Simulation summary

Calculations on the initial uptake of HfCl4 after the inhibitor ethanol (100 Pa; a layer with a one-molecule gap in each cell wherever it stays) on bare Cu(111) versus hydroxylated monoclinic ZrO2(-111), with 4.5 bridging OH per nm² (at 10 Pa precursor) with transition-state theory on rev-vdW-DF2//r2SCAN+rVV10 (no better than guessing on published processes) (remark: this method missed its lab check on sticking probabilities; first steps on ideal surfaces, not a film's selectivity; the limits are for a further step that takes 1 s or no time; this approach missed its lab check on selectivity; uptake on ZrO2 may be too high) yield a lower bound on log10 of the ratio of uptake rates, Cu(111) to ZrO2, at 150 °C of -8.8, a lower bound on log10 of the ratio of uptake rates, Cu(111) to ZrO2, at 250 °C of -10.2, a lower bound on log10 of the ratio of uptake rates, Cu(111) to ZrO2, at 350 °C of -11.1, a maximum log10 ratio of uptake rates, Cu(111) over ZrO2, at 150 °C (upper bound) of 0.0, a maximum log10 ratio of uptake rates, Cu(111) over ZrO2, at 250 °C (upper bound) of 0.0 and a maximum log10 ratio of uptake rates, Cu(111) over ZrO2, at 350 °C (upper bound) of -0.1.